DFT results

| compound | space group | system | method | average volume per atom [Å³/atom] |
|---|---|---|---|---|
| CdCu2O3 | Pmmn | - | DFT-PBEsol | 11.8 |
| HfZr2N | No. 5 | - | MACE-MPA-0 (machine-learned potential) | 17.9 |
| Mg4AgCu | No. 97 | - | DFT-PBEsol | 18.9 |
| GaSbSSe2 | No. 156 | - | rVV10 | 24.6 |
| Nb8Ta3W | C2/m | - | SevenNet-l3i5 (machine-learned potential) | 18.2 |
| MgPd2In3 | No. 191 | - | r²SCAN+SOC | 21.2 |
| AgCu5 | No. 123 | at 20 GPa | HISS | 11.5 |
| HfRh2Pd | No. 123 | - | WC | 15.1 |